cinnabar-type HgSe in P3221, +1.5% biaxial strain in the (11-20) plane by HSE06+D3(BJ) -> computed lowest direct bandgap 1.362 eV, strain energy per atom 2.269 meV atom⁻¹, mean biaxial stress (tension positive) 0.928 GPa; vs experimental value: unstrained HgSe (F-43m): band gap = 0.0 eV (zero-gap material)
ZnAlBSe4 in I-4 by B1WC -> computed lowest direct bandgap 3.389 eV
stannite Cu2CdSiTe4 in I-42m, -3% uniaxial strain along [100], other dimensions held by DFT (PBEsol) -> computed lowest direct bandgap 0.456 eV
SrBi2TiO6 in R3, pressurized to 4 GPa by hybrid DFT (HSE06) -> computed lowest direct bandgap 3.995 eV
Al2PAs in P3m1 by DFT-LDA -> computed lowest direct bandgap 1.902 eV
ScGaAl2N4 in Pmm2, +4.5% biaxial strain in the (001) plane by hybrid DFT (HSE06) -> computed lowest direct bandgap 3.918 eV
NaIn3P2Te2 in P-4m2, -1% biaxial strain in the (001) plane by TASK -> computed lowest direct bandgap 1.687 eV
KNa2Ag3SbP in R3m by HISS -> computed lowest direct bandgap 1.456 eV, direction-averaged hole mass mh (harmonic mean) 0.377 mₑ
Ga2AlSb3 in P3m1 by LDA (VWN) (remark: doubtful: the gap is so narrow that the bands may be crossed or inverted) -> computed lowest direct bandgap 0.062 eV
In2Al3As2Sb3 in R3m by hybrid DFT (HSE06) -> computed lowest direct bandgap 0.952 eV
Sr2AuSb in Fm-3m by hybrid DFT (HSE06) -> computed lowest direct bandgap 0.971 eV
In2Al2SbAs3 in P-4m2 by hybrid DFT (HSE06) -> computed lowest direct bandgap 1.026 eV